DFT results

ScBi$_2$FeO$_6$ (R3, rhombohedral) by GGA-PBEsol -> average volume per atom 13 A^3/atom
TiSi$_2$N$_4$ (I-42d, tetragonal) by PET-MAD-S 1.6 (machine-learned potential) -> average volume per atom 11 A^3/atom
Pb$_3$Si$_3$N$_8$ (R3, rhombohedral), lattice fixed to that of Hf$_3$Si$_3$N$_8$ by GGA-PBEsol -> mean nearest-neighbour distance 1.810 Å, mean bond length between the Pb site and its 4 nearest neighbours 2.115 Å
Fe$_6$PtMn (P4/mmm, tetragonal) by GGA-PBEsol -> average DOS within approximately ±0.2 eV of the Fermi level 1.083 states/eV per atom, spin polarization P close to the Fermi level 9.27 %, highest spin magnetic moment among all atomic sites 2.553 Bohr magnetons